formula, symmetry, case, method, remark, result
zircon-type holmium orthovanadate, -, -, DFT-r2SCAN, -, formation energy -3.32 eV atom⁻¹
Hf-Mo-Al compound HfMoAl, Cmcm, slab: large, RPBE, −2.15 eV on another face, ΔE_ads(CO) at the RPBE level -1.918 eV
palladium telluride (Pd7Te), Fm-3m, (111) facet, RPBE, -, ΔE_H (RPBE) -0.42 eV; ΔE_ads(OH) at the RPBE level 0.84 eV; RPBE adsorption energy difference ΔE_H − ΔE_OH -1.26 eV
CrB-type zirconium monosilicide(111) slab, -, slab: large, "BEEF-vdW, on RPBE's structures", -, BEEF-vdW oxygen adsorption energy E_ads -1.68 eV; OH adsorption energy (BEEF-vdW) -1.101 eV; oxygen adsorption energy minus OH adsorption energy calculated with the BEEF-vdW functional -0.57 eV
praseodymium molybdenum oxide (Pr2Mo3O12), C2/c, -, DFT-HSE06, 4f levels left out, calculated VBM–CBM gap 5.01 eV
molybdenum aluminum carbide (Mo3Al2C), P4132, (210) facet, DFT-r2SCAN, -, E_surf 2.42 J/m²
CuAl2AsSe2, I-4m2, -, r²SCAN+rVV10, -, volume per atom 21.8 A^3/atom
Bi4As2Se3, P-3m1, vanadium on the Bi site, "r²SCAN+rVV10, against HSE06's band edges", -, "donor ionisation energy (EC − ED) 0.47 eV; acceptor CTL w.r.t. VBM 0.43 eV; min(ET − EV, EC − ET) for the deepest defect level 0.19 eV"
β-trilithium phosphate, -, -, DFT-r2SCAN, -, G 46 GPa; E-modulus 115 GPa
Cs2KBi2Br9, P-3m1, -, r²SCAN+rVV10, -, K0 16 GPa
Be2Si2As3P, C2, Ga on the Si site (Ga_Si), a hydrogen-like model (on r²SCAN's band mass), a hydrogen-like estimate, "acceptor CTL w.r.t. VBM 0.05 eV; min(ET − EV, EC − ET) for the deepest defect level 0.05 eV"
Sc4GeS2, R-3m, -, DFT-r2SCAN, -, magnetic moment 0.21 μB/atom
La-Ru-Ir compound La27RuIr17, P1, (101) facet, DFT-r2SCAN, -, E_surf 0.77 J/m²
dimorphite (tetraarsenic trisulfide), -, (430) facet, r²SCAN+rVV10, -, E_surf 0.16 J/m²
Sm3Mg7Ga4, C2/m, -, DFT-r2SCAN, -, formation energy -0.40 eV atom⁻¹
TaN2, Pcca, -, DFT-r2SCAN, -, maximum local moment m_max 0.24 Bohr magnetons; Js 0.00 T; unsigned degree of spin polarisation at EF 0.00 %
Th5PSe4, C2/m, -, DFT-r2SCAN, -, crystallographic density Dx 9.60 g cm⁻³; signed distance to the hull of all other phases (positive above) 2 meV/atom; atomization energy per atom 6.07 eV atom⁻¹; DOS at the Fermi level 0.68 per eV per atom
magnesium mercury selenide (Mg26HgSe27), Fm-3m, -, r²SCANh, -, magnetic moment 0.00 μB/atom
barium gallium arsenide (BaGa2As2), P21/c, -, DD-RSH-CAM with spin-orbit coupling, -, "calculated bandgap difference (lowest direct − fundamental, DD-RSH-CAM) 0.15 eV"
RuB (ruthenium monoboride), P-6m2, dilute Ag impurity, DFT-r2SCAN, -, solution energy of Ag relative to its pure element 3.26 eV; solution energy of Ag referenced to its chemical potential at saturation 3.26 eV; change in supercell volume due to one Ag atom 4.0 Å^3
hexagonal dysprosia, -, O monovacancy (V_O), the study of a defect in DD-RSH-CAM (with r²SCAN's lattice and size correction), 4f levels left out, anion vacancy donor level below the conduction band minimum (DD-RSH-CAM) 1.87 eV
Nb-Ru compound Nb4Ru, C2/m, (111) facet, DFT-r2SCAN, -, E_surf 2.40 J/m²
MgGa2SiN4, I-42m, -, r²SCAN+rVV10, -, m*e along the lightest axis 0.27 m_e; electron effective mass in the heaviest direction 0.32 m_e; energy separation to the next conduction band at the CBM 0.54 eV; minimum interband spacing to the next-higher band over near-edge electron states 0.51 eV; abs(Ec↑ − Ec↓) 0.00 eV; smallest principal effective mass of holes 0.82 m_e
magnesium mercury cadmium sulfide (MgHg2CdS4), I-42m, -, r²SCAN+rVV10, -, G 15 GPa; E-modulus 42 GPa
copper hafnium titanium oxide (Cu8HfTi15O40), P1, -, DFT-r2SCAN, -, maximum local moment m_max 0.66 Bohr magnetons; Js 0.00 T; energy of the lowest non-ferromagnetic order relative to the ferromagnetic state -21 meV per magnetic atom
hafnium zirconium carbide (Hf2ZrC2), C2/m, (10-1) facet, the study of adsorption in HSE06+D4 (starting from r²SCAN's structures), -, adsorption energy E_ads of CO calculated using HSE06 with the D4 dispersion correction -4.247 eV
niobium nitride (Nb3N), Pnma, (100) facet, DFT-r2SCAN, -, WF 3.61 eV
Sr-Pb compound Sr2Pb, Pnma, -, DFT-r2SCAN, -, K0 25 GPa
Ti5VC5, C2/m, interstitial He, DFT-r2SCAN, -, He–host binding energy for a single guest atom -2.74 eV; volume change on inserting one He atom 3.8 Å^3; change in total cell magnetisation on addition of one helium atom 0.00 Bohr magnetons
calcium rhodium germanide (CaRh2Ge2), I4/mmm, -, DFT-r2SCAN, -, magnetic moment 0.00 μB/atom
Sc2SiS, R-3m, (10-14) surface, DFT-r2SCAN, "on (10−14), N next to Sc, H to Sc and Si", energy barrier for dissociating gaseous NH3 on the surface (r²SCAN) 0.07 eV; r2SCAN NH3* dissociation barrier 1.04 eV; ETS for NH3 dissociation in r2SCAN 0.074 eV; r²SCAN co-adsorption energy of adjacent NH3 fragments -0.35 eV
GaAlTe2Se, Cc, -, DFT-HSE06, -, calculated VBM–CBM gap 2.13 eV